Crystal & Case & Theory & ZPE correction to Ea (adsorbed state → TS) [eV] & ΔE_ZPE of the transition state vs. separated reactants [eV] & ZPE correction to E_ads (before reaction) [eV] & Zero-point vibrational energy (ZPVE) contribution to the reaction energy from isolated reactants to product [eV] \\
\hline
(2×1)-reconstructed Si(100) surface with each dimer atom capped by a single Cl & etch step (*O)(*Si)(*SiCl)SiCl + HCl(g) → (*Si)(*SiCl)SiCl2···*OH (HCl adding across the Si-O back bond; O inserted in one of its back bonds), 1.18 nm² cell & r2SCAN+rVV10 & 0.08 & 0.10 & 0.02 & 0.13 \\